Calculations on oxygen vacancy near the a-HfO2/a-In3GaZn2O8 interface (3.4 Å from interface 1 in a-HfO2, coordinated by 3 Hf) with TASK (remark: one site in one model; one charge is only metastable; the defect moves or rebonds away from this site; not converged with the cell's size; a lower structure may be missing; the same calculation in HSE06 missed its lab check) yield an E(+2/+1) − EV, with EV of amorphous In3GaZn2O8 of 3.15 eV and an E(+2/0) − EV, with EV of amorphous In3GaZn2O8 of 2.94 eV.